DFT results

Within PBE, WTiV$_2$O$_8$ in Pm, #6 (strained +5.4% in shear between [010] and [001]) is found to have a total magnetic moment per atom of 0.27 μB per atom.